Computed values

| formula | symmetry | case | theory | result |
|---|---|---|---|---|
| TiCu2Al | Fm-3m | Zn substituting for Al, 1 in 8 | PBEsol | electronic density of states near the Fermi level (within about 0.4 eV) 0.436 states/eV per atom |
| YZrCo2 | P4/mmm | substitutional Hf on the Zr site, 1 in 8 | EV93 | electronic density of states near the Fermi level (within about 0.4 eV) 0.544 states/eV per atom; spin polarization near EF 29.65 %; total magnetization of the cell 10.38 μB; maximum atom-resolved spin moment 1.137 μB |
| Ba2Au3Sn4Ge | P-4m2 | neutral Ba monovacancy, 30-atom cell | PBEsol | electronic density of states near the Fermi level (within about 0.4 eV) 0.410 states/eV per atom |
| Mo12PtAg2Al | P2/m | neutral Mo-on-Ag antisite defect (site 2 of 2), 32-atom cell | r2SCAN+rVV10 | electronic density of states near the Fermi level (within about 0.4 eV) 0.739 states/eV per atom |